DFT results

Mo_5 cluster on the clean m-ZrO2(-111) surface, most favorable lying-down configuration by r2SCAN+rVV10 -> shortest intracluster Mo–Mo distance 2.15 angstrom, shortest interatomic distance to O in the surface 2.05 angstrom, net atomic charge summed over the cluster, Bader method 0.91 e, net spin magnetisation of the cluster by Hirshfeld partitioning 0.0 μ_B, cluster–support adhesion energy, E_adh (gas-phase cluster fixed in the adsorbed geometry as reference, positive for binding) 8.19 eV